the reaction Ru(chd)(CO)3* → Ru(cyclo[CH2CHCHCHCHCH])(CO)3* + H* on Ru(0001) precovered with 10.1 O per nm² (1.59 nm² cell, chd: 1,3-cyclohexadiene) was studied in r2SCAN+rVV10//rev-vdW-DF2 (remark: the same calculation in rev-vdW-DF2 missed its lab check on clean surfaces' barriers; the clean surface's cell may differ in width; it binds differently on the clean surface), where its energy of the transition state less that on the clean surface, both relative to the gas equals 3.38 eV.

Within RPBE//rev-vdW-DF2, the reaction IrF* → Ir* + F* on Ir(211) precovered with 7.3 CO per nm² (surface cell area 1.09 nm²) (remark: the layer has a lower arrangement that the search missed) is found to have an energy of the transition state less that on the clean surface, both relative to the gas of 0.85 eV.

Within r2SCAN+rVV10//rev-vdW-DF2, the reaction Rh(cod)(Cp)* → Rh(cyclo[CCHCHCHCH])(cod)* + H* on Rh(111) precovered with 3.8 NH per nm² (1.57 nm² cell, cod: 1,5-cyclooctadiene) (remark: the same calculation in rev-vdW-DF2 missed its lab check on clean surfaces' barriers; the slab's lower magnetic state isn't used; it binds differently on the clean surface) is found to have an energy of the transition state less that on the clean surface, both relative to the gas of 0.30 eV.

Within optB88-vdW//rev-vdW-DF2, the reaction CH3OH* + F* → CH3O* + HF* on Mo(110) precovered with 10.7 F per nm² (1.12 nm² cell) (remark: the same calculation in rev-vdW-DF2 missed its lab check on clean surfaces' barriers; the layer has a lower arrangement that the search missed) is found to have an energy of the transition state less that on the clean surface, both relative to the gas of -0.13 eV.

the reaction Si2H6* → SiH3SiH2* + H* on Si-terminated tetragonal MoSi2(112) precovered with 12.1 O per nm² (1.24 nm² cell) was studied in optB88-vdW//rev-vdW-DF2 (remark: the same calculation in rev-vdW-DF2 missed its lab check on clean surfaces' barriers; the layer has a lower arrangement that the search missed; the surface itself rearranges; may include a further rebuilding of the surface; it binds differently on the clean surface), where its energy of the transition state less that on the clean surface, both relative to the gas equals 0.48 eV.

the reaction SiH3Cl* → SiH3* + Cl* on Si-terminated NiSi2(111) precovered with 3.3 (EtCp) per nm² (surface cell area 1.54 nm²) was studied in RPBE//rev-vdW-DF2 (remark: the layer has a lower arrangement that the search missed; the barrier may be too high, as the path starts above the reactants' lowest state; the surface itself rearranges; the search may have missed a lower arrangement of the layer; the clean surface's cell may differ in width), where its energy of the transition state less that on the clean surface, both relative to the gas equals 1.13 eV.